DFT results

GW (G0W0@PBE) predicts that AlGa (space group R-3m) (-1.5% biaxial strain in the (0001) plane) has a density of electronic states g(E) within roughly 0.2 eV on either side of the Fermi level of 0.368 states/eV per atom and a Fermi-surface average of vF of 14.65 10⁵ m/s. HSE06 gives CoPdNi2Si4 (cobalt palladium nickel silicide) (space group Pm) a density of electronic states g(E) within roughly 0.2 eV on either side of the Fermi level of 0.157 states/eV per atom. rev-vdW-DF2 predicts that Sn2MoSe2Te4 (space group P3m1) has a density of electronic states g(E) within roughly 0.2 eV on either side of the Fermi level of 0.496 states/eV per atom. r²SCAN predicts that U2Zr intermetallic (space group P6/mmm) has a density of electronic states g(E) within roughly 0.2 eV on either side of the Fermi level of 1.788 states/eV per atom and a Fermi-surface average of vF of 2.177 10⁵ m/s. PBEsol gives Sc3InO (scandium indium oxide) (space group Pm-3m) (under uniaxial strain of +1% in the [111] direction) a density of electronic states g(E) within roughly 0.2 eV on either side of the Fermi level of 0.641 states/eV per atom, an E_strained − E_unstrained of 0.883 meV atom⁻¹ and a tension-positive uniaxial stress of 1.735 GPa. PBEsol gives Pt4S (platinum sulfide) (space group P-421c) a density of electronic states g(E) within roughly 0.2 eV on either side of the Fermi level of 0.507 states/eV per atom. LDA gives CaAg4P2 (space group Cmmm) a density of electronic states g(E) within roughly 0.2 eV on either side of the Fermi level of 0.265 states/eV per atom. HSE06 predicts that CoFe5 intermetallic (space group Amm2) has a density of electronic states g(E) within roughly 0.2 eV on either side of the Fermi level of 0.440 states/eV per atom, a spin polarization ratio near the Fermi energy of -55.36 % and a maximum local spin moment of 2.962 μ_B. rev-vdW-DF2 gives GaAlAsBi (space group Pmn21) a density of electronic states g(E) within roughly 0.2 eV on either side of the Fermi level of 0.040 states/eV per atom. r²SCAN gives Tl2NbBr2I4 (space group I4/mmm) a density of electronic states g(E) within roughly 0.2 eV on either side of the Fermi level of 0.701 states/eV per atom. PBEsol gives Ba2PdNiSb2 (space group P-6m2) (-1.2% biaxial strain in the (0001) plane) a density of electronic states g(E) within roughly 0.2 eV on either side of the Fermi level of 0.841 states/eV per atom, a maximum local spin moment of 0.000 μ_B, an E_strained − E_unstrained of 3.771 meV atom⁻¹ and a mean in-plane normal stress in the tension-positive convention of -1.870 GPa. PBEsol predicts that ZnZrPd2 (space group P63/mmc) has a density of electronic states g(E) within roughly 0.2 eV on either side of the Fermi level of 0.536 states/eV per atom, an isotropic shear modulus μ (Hill approximation) of 47.88 GPa, an aggregate Young's modulus Y (VRH) of 130.5 GPa, an elastic modulus C11 of 229.6 GPa, an elastic modulus C12 of 135.2 GPa and an elastic modulus C13 of 110.2 GPa. PBEsol predicts that Ti2MnFeCu2Al2 (space group P-4m2) (in the Ti2MnFePt2Al2 lattice) has a density of electronic states g(E) within roughly 0.2 eV on either side of the Fermi level of 0.762 states/eV per atom, a spin polarization ratio near the Fermi energy of -1.12 %, a maximum local spin moment of 1.031 μ_B, a magnetocrystalline anisotropy energy E_MCA (positive favors an easy axis) of 0.000 meV atom⁻¹, a MCA energy density (+ easy axis, − easy plane) of -0.002 MJ/m³ and an orbital magnetic moment μL of the most magnetic species of 0.032 μ_B. r²SCAN predicts that InPbSb (indium lead antimonide) (space group P63mc) (-3% (0001) biaxial strain) has a density of electronic states g(E) within roughly 0.2 eV on either side of the Fermi level of 0.369 states/eV per atom, an E_strained − E_unstrained of 11.81 meV atom⁻¹ and a mean in-plane normal stress in the tension-positive convention of -2.100 GPa. v2-sregTM gives Rb2UBr6 (rubidium uranium bromide) (space group Fm-3m) (remark: doubtful) a density of electronic states g(E) within roughly 0.2 eV on either side of the Fermi level of 1.026 states/eV per atom and a spin polarization ratio near the Fermi energy of 100 %. MS-PBEl gives HfIrIn5 intermetallic (space group P4/mmm) a density of electronic states g(E) within roughly 0.2 eV on either side of the Fermi level of 0.434 states/eV per atom.